Computed values

PBEsol (partly with r²SCAN force constants) + T-matrix and Boltzmann transport gives Hf on Ga's site in wurtzite GaN [P63mc] (charge +1, no free-carrier scattering, 1e20 defects/cm³) (remark: the same calculation in r2SCAN missed its lab check on dopants that give free carriers; from a small supercell, whose images affect the defect strongly) a ⟨τ_ph-def⁻¹⟩ at 1 THz (mass difference only) of 0.14 ns⁻¹, a ⟨τ_ph-def⁻¹⟩ at 1.5 THz (mass difference only) of 0.85 ns⁻¹, a ⟨τ_ph-def⁻¹⟩ at 2 THz (mass difference only) of 3.8 ns⁻¹, a ⟨τ_ph-def⁻¹⟩ at 3 THz (mass difference only) of 75 ns⁻¹, a ⟨τ_ph-def⁻¹⟩ at 4 THz (mass difference only) of 66 ns⁻¹ and a ⟨τ_ph-def⁻¹⟩ at 6 THz (mass difference only) of 30 ns⁻¹. B2GP-PLYP-D3(BJ)//ωB97X-D3(BJ) gives the gas-phase ion-pair formation e⁻ + SnCl2(NMe3) → SnCl2⁻ + NMe3⁺ + e⁻ (remark: not checked against measurements) a thermodynamic threshold energy at 0 K of 7.38 eV. r²SCAN gives an In atom (with a share of the trapped electrons; neighbours O at 2.06, 2.33, 2.33 and 2.45 Å; nearest metal Zn at 2.68 Å; 4.58 Å from the defect) at interstitial H (charge -1; as a hydroxyl; nearest metals Zn at 2.1 Å, Ga at 2.4 Å, In at 2.5 Å, Zn at 2.6 Å and Zn at 2.7 Å) in a-InGaZnO4 (remark: not checked against measurements; a learned potential made the glass; metals trap two of the electrons, and in HSE06 such forms are almost never as stable as charge +1; includes a lasting rearrangement of the glass; without the cell's charged background, about 0.2 eV higher per unit of positive charge; with the core hole its sign may differ) an In 1s binding energy shift without final-state effects, relative to the In average in the defect-free film of 0.13 eV and an initial-state In 1s core-level shift (CLS) from the same atom's binding energy in the pristine structure of 0.20 eV. r²SCAN-D4//ωB97X-D3(BJ) gives the gas-phase dissociative ionization e⁻ + CuF(dmap) → Cu(dmap)⁺ + F + 2 e⁻ (dmap: 1-dimethylamino-2-propoxo) (remark: not checked against measurements) a thermodynamic threshold energy at 0 K of 11.53 eV. scalar-relativistic PBE0 gives a free pair of neutral zinc and xenon atoms (head-on impact, CM-frame energies, lowest electronic state obtained) (remark: not checked against measurements) a distance of closest approach r_0 at E = 1000 eV of 0.648 angstrom and a distance of closest approach r_0 at E = 3000 eV of 0.4617 angstrom. HSE gives O2_S in free-standing monolayer 1T-ZrS2 (remark: the same atoms are lower as another defect; not checked against measurements) a neutral-defect formation energy versus O2(g) and α-S of -3.39 eV. PBE0-D3(BJ)//ωB97X-D3(BJ) predicts that the splitting of a free BH2(CO) molecule into neutral BH(CO) and H fragments (remark: not checked against measurements) has a bond strength (BDE, 0 K) of 3.69 eV. GGA-PBEsol gives the coincidence interface of Cu(111) with Ta-terminated WC-type TaN(0001) (periodic interface cell with 4:3 surface cells, 30° between the lattices, TaN strain -0.6% × -0.6%) (remark: not checked against measurements; an idealized interface) a W_sep for cleavage within the Cu, interfacial Cu layer left on the interface of 3.20 J/m^2. ωB97M-V//r²SCAN+rVV10 gives the reaction [C6H5N]H* + HfCl4 → [C6H5N]HfCl3* + HCl at a full inhibitor layer of aniline (bound by aniline + OH* → C6H6N* + H2O; 2.3 per nm²) on hydroxylated monoclinic ZrO2(-111), with 4.5 bridging OH per nm² (1.33 nm² cell) (remark: not checked against measurements) a reaction energy between isolated reactants and isolated products of -1.19 eV. r²SCAN ΔSCF on r²SCAN+rVV10 geometries gives a C atom (in C2H5O; bonded to 3 H and C) of reacted EtOH (split into C2H5O (on Ta) and H (on Ta)) on bare Ta(110) slab (adsorbed at a surface density of 0.81 × 10¹⁴ per cm²) (remark: other products may be lower) a C 1s core-level binding energy (CLBE, Fermi-level reference, aligned to one measured peak) of 284.95 eV. r²SCAN on HSE06 geometries gives a N-on-O substitution adjacent to a N-on-O substitution (N_{O}–N_{O}) in cubic diindium trioxide (charge +1, spin 1/2, about C2 symmetry, nucleus: O with 4 In at 2.12 to 2.27 Å, 3.28 Å from the atom with the most spin, mean of 2 alike) (remark: in a test radical the isotropic part was over 25% off the all-electron value) an isotropic ¹⁷O hyperfine constant A_iso of -11.2 MHz and a ¹⁷O anisotropic HFCC A_aniso (A∥ = A_iso + 2A_aniso) of -2.95 MHz. rev-vdW-DF2 gives BH2/Ir(211) (remark: some starts fell apart, so it may be short-lived) a Bader net charge Q_ads of 0.12 e, a work function change upon adsorption at one adsorbate per 1.09 nm² of -0.14 eV and a highest harmonic wavenumber of the adsorbate of 1727 cm-1. HSE06 + transition-state theory with r²SCAN prefactors predicts that H interstitial in amorphous Ga2O3 (180-atom cell, configuration 1) (remark: a learned potential made the glass; the activation energy is too high, to judge by measurements) has a log10 D_eff [cm²/s] (T = 100 °C, E_F = CBM, trapping at q = -1) of -19.9, a log10 D_eff [cm²/s] (T = 200 °C, E_F = CBM, trapping at q = -1) of -15.7, a log10 D_eff [cm²/s] (T = 300 °C, E_F = CBM, trapping at q = -1) of -13.0 and a log10 D_eff [cm²/s] (T = 400 °C, E_F = CBM, trapping at q = -1) of -11.1. r²SCAN predicts that a Rh-on-Hf substitution (Rh_{Hf}) in hafnium zirconate (HfZrO4) [Pc, No. 7] (polar o-phase, (001) planes stacked Hf/Zr/Hf/Zr, q = -1) (remark: such values missed their lab check, which had only other elements) has an initial-state chemical shift of the zirconium 3d binding energy for one atom 3.1 Å from the centre of the defect, referenced to the perfect lattice of -0.14 eV, a ΔE_B(Zr 3d) relative to the perfect crystal (initial state, mean of 2 atoms 3.4 Å from the defect centre) of -0.15 eV, an initial-state chemical shift of the zirconium 3d binding energy for one atom 3.6 Å from the centre of the defect, referenced to the perfect lattice of -0.22 eV, an initial-state chemical shift of the zirconium 3d binding energy for one atom 3.7 Å from the centre of the defect, referenced to the perfect lattice of -0.26 eV and an initial-state chemical shift of the zirconium 3d binding energy for one atom 4.2 Å from the centre of the defect, referenced to the perfect lattice of -0.33 eV. PBEsol on HSE06 geometries gives the mean line of the regular Si atoms inside the Si in a stack of Al-doped HfO2/SiO2 gate stack on Si(001) (remark: one small model of the interface; the frozen core made Si's shifts 12% too large in test molecules) a σ of the initial-state Si 2p core-level shifts over atoms of 0.08 eV. TASK on r²SCAN geometries predicts that 4H-SiC (P63mc) doped with antimony to 1.3×10²¹ cm⁻³ (2.78% of the silicon sites) (neutral dopants periodically arranged on quasi-cubic sites (4 C neighbors, symmetry 3m), undoped lattice constants from r2SCAN, SOC omitted) (remark: the same calculation in HSE06 missed its lab check; another form is close in energy, and other methods may prefer it) has a c-axis optical effective mass of the undoped host at the same electron density in the rigid-band approximation of 0.631 mₑ and an optical effective mass perpendicular to the c axis (undoped host, rigid bands, same electron concentration) of 0.369 mₑ. rev-vdW-DF2 gives the reaction Ru(cyclo[C(CHCH3)CHCHCHCH])* → Ru* + cyclo[C(CHCH3)CHCHCHCH]* on Al-terminated RuAl(100) precovered with 7.4 Al per nm² (1.07 nm² cell) (remark: this method missed its lab check on clean surfaces' barriers; an adsorbed state may be short-lived; a lower path, on which other bonds change too, may exist; only an estimate, as no saddle converged) a reverse activation barrier from the separately adsorbed products of 0.97 eV. HSE06 on r²SCAN geometries predicts that an O vacancy (charge +1) in amorphous In-Zn oxide (In:Zn = 2:1) (remark: not checked against measurements; a learned potential made the glass; such forms are almost never the stable ones; most sites may ionize in a larger cell; some sites aren't minima in HSE06) has a standard deviation of the full EPR spectrum due to In, Ga and H hyperfine coupling, averaged over 11 sites of 379.8 mT, a smallest overall electron spin resonance rms line width due to In, Ga and H hyperfine structure among 11 sites of 232.9 mT, an rms width of the whole ESR spectrum from In, Ga and H hyperfine splittings (largest of 11 sites) of 463.8 mT and a 1σ dispersion across 11 sites of the root-mean-square width of the complete electron paramagnetic resonance spectrum from In, Ga and H hyperfine couplings of 82.3 mT. r²SCAN on HSE06 geometries predicts that a vacancy on the Si sublattice (V_{Si}) in sinoite (disilicon dinitride oxide) (charge -3, spin 1/2, about C1 symmetry, nucleus: O with 2 Si at 1.61 to 1.67 Å, 2.73 Å from the atom with the most spin) (remark: in a test radical the isotropic part was over 25% off the all-electron value) has an isotropic ¹⁷O hyperfine constant A_iso of -5.08 MHz and a ¹⁷O anisotropic HFCC A_aniso (A∥ = A_iso + 2A_aniso) of -1.90 MHz. rev-vdW-DF2 predicts that the band of the symmetric C-O stretch of O bonded to C and Hf (mixed with the C-C stretch of C bonded to C and two O; skeletal bend at C bonded to C and two O; one mode per cell) at the reacting site after the step OH* + CF3COOH → O2CCF3* + H2O on hydroxylated monoclinic HfO2(-111) slab carrying 2.3 bridging and 2.3 terminal OH groups per square nanometer (slab model with a cell area of 1.3 nm²) (remark: the product may have lower forms) has a bond length averaged over the stretching bonds of 1.267 angstrom. harmonic transition-state theory on rev-vdW-DF2 predicts that CNH(a) → CN(a) + H(a) on the Si-terminated (110) face of Mo3Si (remark: this method missed its lab check on barriers) has a log10 of the forward rate constant in s⁻¹ at 200 °C of 3.5, a log10 of the forward rate constant in s⁻¹ at 300 °C of 5.0, a log10 of the forward rate constant in s⁻¹ at 400 °C of 6.0 and a log₁₀(k_−1/s⁻¹), reverse step, per site with θ = 1 for each reacting adsorbate, T = 300 °C of 9.0. r²SCAN ΔSCF on r²SCAN+rVV10 geometries predicts that an O atom (bonded to Ru, and to Ti of the surface; one of 4 alike) of intact adsorbed RuO4 on bare TiN(100) (coverage 0.86 per nm²) (remark: its lab check passed, but had no case like this; partly dissociated, with a bond stretched by over 18%) has an O 1s core-level binding energy (CLBE, Fermi-level reference, aligned to one measured peak) of 529.32 eV. RPBE predicts that cobalt segregated at the Ru(0001)∥TiN(001) coincidence interface (solute coverage 1 atom per 1.01 nm², 16:11 coincidence cell, 4.3° rotation, TiN strained 3.1% and -0.2%) (remark: the same calculation in r2SCAN missed its lab check; an idealized interface, with no sites tried inside the TiN) has a Rice-Wang embrittlement energy per solute atom, signed negative for embrittlers and positive for cohesion enhancers, solute ending up on the TiN fracture surface of 3.05 eV. r²SCAN ΔSCF gives the O atom (of those within 4 Å) whose 1s level changes most at an O vacancy holding one H (charge -1; with two electrons trapped on metals) in amorphous In-Zn oxide (In:Zn = 1:3) (remark: not checked against measurements; a learned potential made the glass; most sites may ionize in a larger cell; some sites include a lasting rearrangement of the glass; most sites are probably less stable than at charge +1) a 1σ width of the O 1s core-level shift (CLS) distribution for 9 sites of 0.69 eV.